Calculated properties

NbTiSi4 (C2/m) | PET-OMAD-S (machine-learned potential) | bulk elastic modulus 146 GPa
BaB<sub>2</sub>SiS<sub>6</sub> (P1) | DFT (PBEsol) | bulk elastic modulus 51 GPa